hafnium carbide (space group P63/mmc) was studied in DFT-r2SCAN, where its density ρ equals 10.71 g/cc, its signed distance to the hull of all other phases (positive above) equals 254 meV/atom, its crystal binding energy relative to isolated atoms equals 7.82 eV atom⁻¹ and its density of states at the Fermi energy equals 0.07 per eV per atom. Experiment gives HfC (B1, Fm-3m) a cohesive energy of 1510 kJ/mol, or 7.825 eV per atom. Experiment gives HfC (rocksalt, Fm-3m) a density of 12.3 g/cm³ (298 K).

Within r2SCAN+U, Mg3RhW4O16 (space group P-1) is found to have a density ρ of 7.32 g/cc and a signed distance to the hull of all other phases (positive above) of 36 meV/atom.

CuAl2VN4 (space group Pmn21) was studied in DFT-r2SCAN, where its density ρ equals 4.34 g/cc, its signed distance to the hull of all other phases (positive above) equals 140 meV/atom and its crystal binding energy relative to isolated atoms equals 5.38 eV atom⁻¹.

Within DFT-r2SCAN, V8Ru4Pd3 (space group I4/mmm) is found to have a density ρ of 9.02 g/cc, a crystal binding energy relative to isolated atoms of 5.26 eV atom⁻¹ and a density of states at the Fermi energy of 0.729 per eV per atom.

Ca2NiAlO5 (space group Ima2) was studied in DFT-r2SCAN, where its density ρ equals 3.96 g/cc, its signed distance to the hull of all other phases (positive above) equals 17 meV/atom, its crystal binding energy relative to isolated atoms equals 5.63 eV atom⁻¹ and its density of states at the Fermi energy equals 0.08 per eV per atom.

sodium gallate (space group R-3m) was studied in r2SCAN+rVV10, where its density ρ equals 5.12 g/cc, its signed distance to the hull of all other phases (positive above) equals -115 meV/atom and its crystal binding energy relative to isolated atoms equals 4.57 eV atom⁻¹. Experiment gives NaGaO2 (β-NaFeO2 type, Pna21) a density of 3.91 g/cm³.

Within DFT-r2SCAN, LaAlBr6 (space group Pnna) is found to have a density ρ of 3.15 g/cc, a signed distance to the hull of all other phases (positive above) of 3 meV/atom and a crystal binding energy relative to isolated atoms of 3.73 eV atom⁻¹.

Within DFT-PBEsol, Mo6Co5Si2 (space group C2/m) is found to have a density ρ of 9.52 g/cc, a signed distance to the hull of all other phases (positive above) of -27 meV/atom and a density of states at the Fermi energy of 0.81 per eV per atom.

Within DFT-r2SCAN, Fe3AlTe2 (space group P63/mmc) is found to have a density ρ of 6.02 g/cc, a signed distance to the hull of all other phases (positive above) of 143 meV/atom, a crystal binding energy relative to isolated atoms of 3.80 eV atom⁻¹ and a density of states at the Fermi energy of 0.65 per eV per atom.

Within DFT-r2SCAN, Ga5V4O16(PO4)·H2O (space group P1) is found to have a density ρ of 2.82 g/cc, a signed distance to the hull of all other phases (positive above) of 40 meV/atom and a crystal binding energy relative to isolated atoms of 5.22 eV atom⁻¹.

CoNi3Pt8 (space group P-3m1) was studied in DFT-r2SCAN, where its density ρ equals 17.55 g/cc, its signed distance to the hull of all other phases (positive above) equals 8 meV/atom, its crystal binding energy relative to isolated atoms equals 5.47 eV atom⁻¹ and its density of states at the Fermi energy equals 0.52 per eV per atom.

Tl3Ag7Zn16Al6Te32 (space group Cm) (without spin polarization) was studied in HSEsol, where its density ρ equals 5.85 g/cc.